Simulation summary

Within r2SCAN, the (10-10) surface of BaSiF6 (R-3m) is found to have an E_surf of 0.40 J m⁻².
NaErTi2O6 (Pmn21) was studied in r2SCAN, where its formation energy from the elements equals -3.34 eV atom⁻¹.
MoSeTe (P6_3mc) was studied in the study of doping limits (r2SCAN+rVV10, against HSE06's band edges), where its E_CBM − E_pin for n-type doping equals -0.89 eV.
Within r2SCAN+rVV10, Bi24HfSb7Se48 (Cm) is found to have a modulus of elasticity in shear of 9 GPa and a tensile modulus of 25 GPa.
Within the study of doping limits (r2SCAN+rVV10, against HSE06's band edges), InSbSe3 (R3m) is found to have an E_CBM − E_pin for n-type doping of 0.22 eV and a p-type pinning energy relative to the VBM of -0.30 eV.
Within r2SCAN+rVV10, Gd3InN (Pm-3m) is found to have a modulus of elasticity in shear of 62 GPa and a tensile modulus of 152 GPa.
Within PBEsol, C2N3Ti8 (C2/m) is found to have a formation energy from the elements of -1.31 eV atom⁻¹.
Ca3In4Y (P4/mmm) was studied in r2SCAN, where its volume equals 27.8 Å3/atom.
SbAsSe3 (P21/c) was studied in HSE06, where its computed direct gap Eg^dir equals 2.16 eV and its computed band gap including spin-orbit coupling equals 2.00 eV.
A neutral silver vacancy (VAg) in AgCdGaTe3 (C222_1) (μ_Ag at the Ag-rich limit) was studied in r2SCAN+rVV10, where its formation energy equals 0.54 eV.
The (11-20) surface of Al2NiZr6 (P-62m) was studied in RPBE, where its adsorption energy of atomic hydrogen at the GGA-RPBE level equals -1.10 eV.
Ag6MgZn6 (R-3) was studied in r2SCAN, where its volume equals 15.9 Å3/atom.